First-principles data

At the PBE level, ordered PbS0.8Se0.2(010) (space group C2/m) (film 6.4 angstroms in thickness) shows a surface energy γ of 0.50 J m⁻².